First-principles data

At the DFT-HSE06 level, brookite (titanium(IV) oxide) shows a net magnetic moment of 0.0 μB per atom.